We ran DFT-LDA on Mo₄IrRhCu₂ (#123) (-4.5% equibiaxial strain in (001), other strain components zero) and found that its average DOS within approximately ±0.2 eV of the Fermi level is 0.958 states/eV per atom. When TiNi₃ (#59) (under an applied pressure of 10 GPa) is calculated with DFT-LDA (remark: doubtful: the average over energy may be far from the value at the Fermi level itself, and can even change the other way), the average DOS within approximately ±0.2 eV of the Fermi level is 0.461 states/eV per atom.